DFT results

Q: What does PBE+D3(BJ) give for a 2D form of molybdenum rhenium sulfide (MoReS$_{4}$) [Pm, monoclinic] (2 monolayers)?
A: The electronic DOS in a window of about ±0.2 eV centered on the Fermi energy is 0.487 states/eV per atom.

Q: What does DFT-r2SCAN give for the NaCl-type yttrium bismuthide(110) surface (thickness t = 8.8 Å)?
A: The electronic DOS in a window of about ±0.2 eV centered on the Fermi energy is 0.143 states/eV per atom.

Task: estimate the DFT-r2SCAN result for the CrB-type vanadium monoboride(001) surface [Cmcm, orthorhombic] (thickness t = 5.9 Å).
Answer: electronic DOS in a window of about ±0.2 eV centered on the Fermi energy 0.450 states/eV per atom

Q: What does WC give for the C16 Zr$_{2}$Rh(101) surface (thickness t = 6.3 Å)?
A: The electronic DOS in a window of about ±0.2 eV centered on the Fermi energy is 1.358 states/eV per atom.